Calculated properties

Crystal	Symmetry	Case	Method	Remark	Result
Si in place of C close to the boundary between the SiO2 film and the 4H-SiC(1-100) substrate	-	at a depth of 5.6 Å in the 4H-SiC from interface 1, site bound to 4 Si	r²SCAN	one site in one model; shallow levels aren't counted	stable charge with the Fermi level at the VBM of 4H-SiC 1 e; stable charge with the Fermi level at the CBM of 4H-SiC 0.00 e
amorphous In-Ga-Zn oxide (In:Ga:Zn = 1:4:1)	-	O atom (neighbours Ga at 1.91 Å (which has 5 O), In at 2.06 Å (5 O), In at 2.15 Å (5 O); 3.54 Å from the defect) at an O vacancy (charge 0; the missing O was bonded to 1 In, 2 Ga and 1 Zn; nearest metals Ga at 1.5 Å, Zn at 1.8 Å, In at 2.3 Å, Ga at 2.8 Å and Zn at 3.1 Å)	LAK ΔSCF on r2SCAN geometries	not checked against measurements; a learned potential made the glass	core-level O 1s binding-energy shift (relative to its element's mean in the defect-free film) -1.24 eV
gaseous BH2(SiMe3)	-	name: (trimethylsilyl)borane	binary-encounter-Bethe (BEB) theory on G0W0 levels//ωB97X-D3(BJ)	not checked against measurements	total electron-impact ionization cross section at 12 eV 0.554 Å²; total electron-impact ionization cross section at 15 eV 2.25 Å²; total electron-impact ionization cross section at 20 eV 6.32 Å²; total electron-impact ionization cross section at 30 eV 11.8 Å²; total electron-impact ionization cross section at 50 eV 15.7 Å²; total electron-impact ionization cross section at 70 eV 16.2 Å²
the reaction CH3CH(CH3)OH* → CH3CH(CH2)OH* + H* on Mo(110) precovered with 1.1 PhMe per nm²	-	1.75 nm² cell	harmonic transition-state theory on optB88-vdW//rev-vdW-DF2	the same calculation in rev-vdW-DF2 missed its lab check on clean surfaces' barriers; may be too fast, as any rise to the separated fragments isn't counted	log10 of the forward rate constant in s⁻¹ (200 °C) 4.9; log10 of the forward rate constant in s⁻¹ (300 °C) 6.2; log10 of the forward rate constant in s⁻¹ (400 °C) 7.1
CH3O(ads) on Ir(211) at a preadsorbed hfac coverage of 1.6 nm⁻²	-	1.82 nm² cell, hfac: hexafluoroacetylacetonate	rev-vdW-DF2	-	shortest bond from adsorbate O to surface Ir 2.08 Å; C-H bond length within the adsorbate 1.10 Å; C-O bond length within the adsorbate 1.44 Å
Si	-	substitutional Bi adjacent to substitutional Te, spin-polarized, total moment 1 μB at charge state +2 and 0 μB at charge state +1	r²SCAN	one charge is never the lowest (negative U); it has rearranged away from the named sites; the pair isn't bound at some charges; one charge would lose its carrier to a band; such values missed their lab check	effective phonon energy (charge +2, along the +2/+1 configuration coordinate) 6 meV; relaxation energy (charge +1, from the geometry of charge +2) 0.38 eV; Huang Rhys factor (charge +1, from the geometry of charge +2) 42; effective phonon energy (charge +1, along the +2/+1 configuration coordinate) 9 meV; emission width at 0 K (electron capture at charge +2) 0.07 eV
a 4-atom Pd cluster on Ag(111)	-	unreacted with the surface	RPBE	the same calculation in r2SCAN+rVV10 missed its lab check; rests on an intact structure that is metastable against reacting with the surface	energy of the heaped or upright form less the flat-lying form 0.74 eV
3C-SiC	F-43m	interstitial Mn, charge +1, no free-carrier scattering, 1e20 defects/cm³	r2SCAN + T-matrix and Boltzmann transport	this method missed its lab check on dopants that give free carriers; the defect's scattering is probably a little low; may not be converged in the phonon mesh	reduction of the lattice thermal conductivity at 300 K 49 %; added thermal resistivity at 300 K 1.9 m K/kW
amorphous oxide with a metal composition of In:Ga:Zn = 1:1:4	-	In atom (bonded to 6 O; 3.94 Å from the defect) at interstitial H (charge -1; as H on metal; nearest metals Zn at 1.8 Å, Ga at 1.8 Å, Zn at 2.2 Å, Zn at 2.5 Å and Zn at 2.7 Å)	r²SCAN	not checked against measurements; a learned potential made the glass; usually not the lowest form at this charge; without the cell's charged background, about 0.2 eV higher per unit of positive charge; with the core hole its sign may differ	initial-state In 1s binding-energy shift (relative to its element's mean in the defect-free film) 0.22 eV; initial-state In 1s binding-energy shift (relative to the same atom without the defect) -0.01 eV
pristine Ni(111)	-	recoil ejection of Ni from the surface, recoil atom: outermost Ni, Ni–Ni bonds to surface: 9, direction: outward normal, recoil energy: 6.479 eV, cell area: 0.62 nm², temperature: 0 K, trajectories: 1	r2SCAN molecular dynamics	-	magnetic moment within the Ni's atomic spheres (at 12.95 fs) 1.04 μB; magnetic moment within the Ni's atomic spheres (at 23.6 fs) 1.13 μB; magnetic moment within the Ni's atomic spheres (at 37.53 fs) 1.23 μB; magnetic moment within the Ni's atomic spheres (at 50.78 fs) 1.26 μB; magnetic moment within the Ni's atomic spheres (at 69.83 fs) 1.37 μB; magnetic moment within the Ni's atomic spheres (at 93.97 fs) 1.52 μB
MgO	-	Zn diffusing interstitially, path: the lowest for long-range travel, charge 0	HSE06	not checked against measurements	lowest principal value of the saddle's elastic dipole less the ground state's orientation average (positive if it expands the crystal) -5.0 eV; middle principal value of the saddle's elastic dipole less the ground state's orientation average (positive if it expands the crystal) 0.3 eV; highest principal value of the saddle's elastic dipole less the ground state's orientation average (positive if it expands the crystal) 15.5 eV
wurtzite ZnO	P63mc	Pt on Zn's site, net spin 1 μB at charge +1 and 0 μB at charge 0	DD-r2SCAN	the spin is unsure; such barriers missed their lab check, and real ones can be far lower	classical capture barrier from the configuration-coordinate curves (electron capture at charge +1) 0.00 eV; Marcus capture barrier (electron capture at charge +1) 0.00 eV; Marcus capture barrier (hole capture at charge 0) 0.30 eV
the transition state of the gas-phase oxidative addition Pt(acac)2 + CH3OH → PtH(CH3O)(acac)2	-	singlet path; acac: acetylacetonate	ωB97X-D3(BJ)	-	O-H distance (breaking bond) 1.38 Å; O-H Mayer bond order (breaking bond) 0.34; Pt-O distance (forming bond) 2.02 Å; Pt-O Mayer bond order (forming bond) 0.62; Pt-H distance (forming bond) 1.60 Å; Pt-H Mayer bond order (forming bond) 0.64
PdSi	No. 62	freestanding 1.36-nm-diameter nanowire oriented along the [010] direction, longitudinal transport at 300 K, one 34-atom Pd17Si17 unit per period	PBEsol on rescaled r2SCAN geometries	not checked against measurements	ballistic conductance 8.00 G₀; ballistic conductance per cross-sectional area 0.430 ×10¹⁵ S/m²; ratio to the bulk's ballistic conductance per area 0.862; ratio to the bulk's conductivity (at the same constant relaxation time) 0.486
amorphous oxide with a metal composition of In:Ga:Zn = 5:1:3	-	O atom (bonded to 1 In, 1 Ga and 1 Zn; 3.93 Å from the defect) at interstitial H (charge -1; as H on metal; nearest metals Zn at 1.7 Å, In at 1.9 Å, Zn at 2.6 Å, In at 3.2 Å and In at 3.3 Å)	r²SCAN	such values missed their lab check; a learned potential made the glass; usually not the lowest form at this charge; includes a lasting rearrangement of the glass	quadrupole coupling C_Q of ¹⁷O 4.42 MHz; field-gradient asymmetry η 0.83
bare Au(111)	-	Cl atom (in Cl4Mo; bonded to Mo; Cl-Mo 2.25 Å) of the adsorbed product of the step MoCl5 → MoCl4* + Cl*, coverage 0.86 per nm²	PBEsol ΔSCF on r2SCAN+rVV10 geometries	not checked against measurements; the real surface's full reconstruction is left out; the product may have lower forms	core-level Cl 2p3/2 binding-energy shift (relative to Cl bonded to H in gaseous HCl, after adding the adsorbate-free surface's work function) -4.26 eV
V_Ga near the interface of Si3N4 on the polar faces of Al0.25Ga0.75N	-	3.2 Å into the Al0.25Ga0.75N from interface 1, the metal face, (0001), of Al0.25Ga0.75N against Si3N4, at a site bonded to 4 N, Fermi level at the VBM of Al0.25Ga0.75N, against α-Ga	HISS	one site in one model; the defect moves or rebonds away from this site; includes a wider rearrangement of the stack; a hybrid's energy for a metal is a doubtful reference; not checked against measurements	formation energy (charge +2) 5.38 eV
rock-salt-structured CaO with Ca-site Mg substitution (2 in 16 f.u.)	-	disorder modeled by one quasirandom supercell at zero stress	r2SCAN+rVV10	not checked against measurements	energy relative to 0.875 rock-salt CaO + 0.125 rock-salt MgO 90.0 meV per formula unit
amorphous In-Ga oxide (In:Ga = 3:1)	-	H atom (neighbours In at 1.84 Å (which has 5 O), In at 1.86 Å (5 O); nearest O at 2.40 and 2.53 Å; H at 2.20 Å) at an O vacancy holding two H (charge 0; as two H on metals; the missing O was bonded to 3 In and 1 Ga; nearest metals In at 2.1 Å, Ga at 2.2 Å, In at 2.3 Å, In at 2.4 Å and In at 3.3 Å)	LAK on r2SCAN geometries	such values missed their lab check, which had only other elements; a learned potential made the glass	quadrupole coupling C_Q of ²H 0.085 MHz; field-gradient asymmetry η 0.06
Mo3Si	Pm-3n	Ge migration by the vacancy mechanism, on Mo's site, paired with a vacancy of Mo	r²SCAN	-	Bader charge of Ge (in the lowest state) -0.13 e; magnetic moment of Ge (in the lowest state) 0 μB; relaxation volume (in the lowest state) -4.8 Å³; shortest Ge-Mo distance (in the lowest state) 2.65 Å; shortest Ge-Si distance (in the lowest state) 2.66 Å
monoclinic ZrO2	No. 14	Be atom occupying a Zr lattice site, charge -1, spin 1/2, about C1 symmetry, nucleus: Zr with 7 O at 2.04 to 2.27 Å, 2.27 Å from the atom with the most spin	PBEsol on HSE06 geometries	this charge is never the stable one; the isotropic part lacks core polarization	axial ⁹¹Zr hyperfine coupling b (A∥ = a + 2b) 0.36 MHz
TiC(110)/wz-AlN(0001)/TiC(110) stack in short circuit	-	8 cation planes thick, rock-salt TiC strained to fit the film, single domain, at the interface that the polarization points away from	r2SCAN+rVV10	not checked against measurements; an electrode reconstructed; an interface reacted	distance from the film's outermost cations to the electrode's first plane 2.24 Å; buckling of the electrode's first plane 1.62 Å; Bader charge of the nearer half of the electrode 3.54 e/nm²; mean Bader charge of the film's outermost N -2.10 e; greatest height of the film's N beyond its outermost cations 2.68 Å
GaN	-	Ge atom occupying a Ga lattice site adjacent to a Li atom occupying a Ga lattice site, in the q = -1 charge state	r²SCAN	such values missed their lab check, which had only other elements	initial-state Ga 2p binding-energy shift from the perfect crystal (mean over 2 atoms 2.7 Å from the defect's centre, the lower in value of 2 sorts there) -0.47 eV; initial-state Ga 2p binding-energy shift from the perfect crystal (mean over 2 atoms 2.7 Å from the defect's centre, the higher in value of 2 sorts there) -0.40 eV; initial-state Ga 2p binding-energy shift from the perfect crystal (mean over 2 atoms 4.2 Å from the defect's centre) -0.66 eV; initial-state Ga 2p binding-energy shift from the perfect crystal (mean over 2 atoms 4.5 Å from the defect's centre) -0.66 eV
a bilayer of SnSSe (Se-Sn-S from the bottom) on SnSSe (S-Sn-Se from the bottom) in AbC AbC stacking	-	sites lettered from the bottom, anions in capitals	r2SCAN+rVV10	not checked against measurements	interlayer spacing between the facing atomic planes 3.189 Å; interlayer shear mode of rigid layers 16.4 cm-1; interlayer breathing mode of rigid layers 28.2 cm-1
amorphous indium-gallium oxide (1:1 In:Ga)	-	In atom (bonded to 5 O; to 6 O without the defect; 2.58 Å from the defect) at an O vacancy (charge 0; the missing O was bonded to 3 In and 1 Ga; nearest metals In at 1.7 Å, Ga at 1.8 Å, In at 2.2 Å, In at 2.6 Å and Ga at 3.0 Å)	LAK on r2SCAN geometries	such values missed their lab check, which had only other elements; a learned potential made the glass	quadrupole coupling C_Q of ¹¹⁵In 171 MHz
alpha-quartz GeO2	P3121	Hf on Ge's site next to interstitial H, charge 0, spin 1/2, about C1 symmetry, nucleus: O with 1 H at 0.98 Å, 1 Hf at 2.02 Å and 1 Ge at 2.18 Å, 2.18 Å from the atom with the most spin	HSE06	this charge is never the stable one	isotropic ¹⁷O hyperfine coupling a -148 MHz; axial ¹⁷O hyperfine coupling b (A∥ = a + 2b) -25.1 MHz; quadrupole coupling eQVzz/h of ¹⁷O -5.78 MHz; field-gradient asymmetry η 0.39; net spin on the atom (in its Voronoi cell) 0.157 electrons; net s spin on the atom (in its PAW sphere) 0.017 electrons
missing oxygen atom with 2 added hydrogen atoms near the Si(001)/HfO2 interface	-	2.7 Å into the amorphous HfO2 from interface 1, the upper (001) face of silicon against HfO2	r²SCAN	one site in one model; one charge is only metastable; the passivant doesn't stay bonded at the defect; the same calculation in HSE06 missed its lab check	transition level above valence band of Si (+4/+2) -0.30 eV
amorphous Ga-Zn oxide (Ga:Zn = 5:1)	-	Zn atom (bonded to 5 O at 1.99 to 2.09 Å), defect-free, quenched sample 6	HSE06 on r2SCAN geometries	such values missed their lab check; a learned potential made the glass	quadrupole coupling C_Q of ⁶⁷Zn 17.0 MHz
amorphous oxide with a metal composition of In:Ga:Zn = 5:1:6	-	O atom (bonded to 2 In and 1 Zn at 1.94 to 2.22 Å), pristine, quenched model 7	r²SCAN	such values missed their lab check; a learned potential made the glass; the sign means little, as η is near 1	quadrupole coupling C_Q of ¹⁷O 2.52 MHz; field-gradient asymmetry η 0.96
α-cristobalite SiO2(101) with a single-silanol surface concentration of 4.9 × 10¹⁴ cm⁻²	-	reaction O-AlMe2* + iPrOH → O-AlMe(OiPr)* + CH4 (co-reactant's ligand exchange; following O-H* + AlMe3 → O-AlMe2* + CH4; the grafted Al is bonded to one O and one OH of the surface), lateral cell size 1.63 nm²	transition-state theory on r2SCAN+rVV10	this method missed its lab check on barriers	log10 of the rate constant of crossing the barrier in s⁻¹ (from the adsorbed state, 100 °C) 3.1; log10 of the rate constant of crossing the barrier in s⁻¹ (from the adsorbed state, 200 °C) 5.2; log10 of the rate constant of crossing the barrier in s⁻¹ (from the adsorbed state, 300 °C) 6.5; log10 of the rate constant of crossing the barrier in s⁻¹ (from the adsorbed state, 400 °C) 7.4
sapphire (Al2O3)	-	C atom occupying an O lattice site adjacent to the H interstitial, spin magnetic moments of 0 and 1 μB in charge states +3 and +2, respectively, metastable in charge state +2	HSE06	it has rearranged away from the named sites; one charge is never the lowest (negative U); such energies were too low in their lab check	vertical emission energy if radiative (electron capture at charge +3) 1.21 eV; vertical photoionization energy (hole release from charge +3) 6.90 eV
AlN	-	N monovacancy adjacent to the H interstitial, charge -1, C1 but nearly Cs symmetry, local vibrational mode: the highest of 3	r²SCAN	-	share of the mode's kinetic energy (on the defect's H) 0.98; angle of the motion from the c axis (for the defect's H) 89 degrees